Calculated properties

We ran r2SCAN+rVV10 on the reaction HfCl4 → HfCl3* + Cl* at a full inhibitor layer of CF3COOH (bound by CF3COOH → C2O2F3* + ½ H2; 6.1 per nm²) on bare Cu(111) (1.48 nm² cell) (remark: the inhibitors move aside, over an unknown barrier) and found that its d(Hf–Cl) of the reacting pair at the TS is 2.86 angstrom and its d(Cl–Cu) of the reacting pair at the TS is 2.81 angstrom.
When the etch step (*O)2SiF2 + CH3F(g) → (*O)SiF3 + *OCH3 (CH3F breaking the Si-O back bond) on a-SiO₂ (4.1 F/nm²) (Si site with initial bond lengths Si-F 1.56, 1.58 Å and Si-O 1.60, 1.61 Å, breaking the 1.61 Å bond, 1.45 nm² cell) is calculated with HSE06-D3(BJ)//r2SCAN+rVV10 with a ωB97M-V cluster correction (remark: not checked against measurements; one patch of a glass that a learned potential made; one site of one small amorphous model; the surface is metastable, as it has a lower form), the ΔE_ads prior to reaction (< 0 when bound) is -0.29 eV and the energy change on forming the product from the separated reactants is -0.29 eV.
When the reaction O-H* + MoO2Cl2 → O-MoO2Cl* + HCl at a full inhibitor layer of iodoethane (bound by EtI + H* → C2H5* + HI; 4.5 per nm²), less one molecule per cell, on amorphous Al₂O₃ film surface with an areal OH density of 7.2/nm² (1.11 nm² supercell, gas pressure 10 Pa) is calculated with transition-state theory on rev-vdW-DF2//r2SCAN+rVV10 (remark: not checked against measurements; one patch of a glass that a learned potential made; the slab has a lower form; with estimated vibrations), the log10 of the net rate per site in s⁻¹ at 250 °C, for this reaction in the absence of competing ones is 1.4, the log10 of the net rate per site in s⁻¹ at 400 °C, for this reaction in the absence of competing ones is 0.9 and the log10 of the net rate per site in s⁻¹ at 550 °C, for this reaction in the absence of competing ones is 0.6.
We ran LAK ΔSCF on r2SCAN geometries on an O atom (neighbours Ga at 1.79 Å (which has 4 O), Ga at 1.87 Å (5 O), Zn at 1.91 Å (4 O)) in low-density a-InGaZnO₄ model with ρ = 5.24 g·cm⁻³ (quenched sample no. 3, free of defects) (remark: not checked against measurements; a learned potential made the glass) and found that its O 1s XPS binding energy shift vs. the mean over O atoms in the defect-free film is -0.30 eV.
We ran r2SCAN meta-GGA on Co_Pt at the (111) intrinsic stacking fault in platinum (Pt) (Fm3̄m, no. 225) (remark: this method probably overstates the magnetism) and found that its m_Co at the fault-plane nearest site is 2.34 μB and its magnetic moment of Co far from the fault is 2.31 μB.
We ran LC-ωPBE-D3(BJ)/SMD//B3LYP-D4 on the reaction SiF₃(OSiH₃) + H₃PO₄ → SiF₃(OP(O)(OH)₂) + SiH₃(OH) in aqueous solution (undissociated solutes at 1 mol L⁻¹ in pure water, no explicit solvent molecules) (remark: checked against only a few measurements) and found that its Gibbs free energy of reaction at 25 °C is 26.6 kJ mol⁻¹.
We ran r2SCAN meta-GGA on an In atom (bonded to 6 O; 3.76 Å from the defect) at an O vacancy (charge +2; the missing O was bonded to 3 In; nearest metals In at 2.5 Å, In at 2.5 Å, In at 2.5 Å, In at 3.3 Å and Zn at 3.4 Å) in amorphous phase of In-Ga-Zn-O with 2:1:2 cation stoichiometry (remark: such values missed their lab check, which had only other elements; a learned potential made the glass; includes a lasting rearrangement of the glass) and found that its indium-115 quadrupolar coupling C_Q is -223 MHz and its quadrupolar asymmetry parameter ηQ is 0.76.
We ran r2SCAN meta-GGA on As substituting for Si at the Σ5 (210)[001] symmetric tilt grain boundary in diamond-cubic Si (charge state 0, one solute atom per 0.99 nm²) (remark: not checked against measurements; a carrier is delocalized, so it depends on the cell's size) and found that its E_seg,min (from a bulk Si substitutional site, negative if bound) is -0.11 eV.